Within r2SCAN+rVV10, bixbyite In2O3 (Ia-3) is found to have a D_calc of 7.10 g/cm3, a formation energy with respect to competing phases of -530 meV/atom and a cohesive energy (E_coh) of 4.68 eV per atom. In the lab, In2O3 (Ia-3) shows a density of 7.179 g/cm³ (D5_3) and a cohesive energy of 2152 kJ/mol (cubic, atomization energy at 0 K).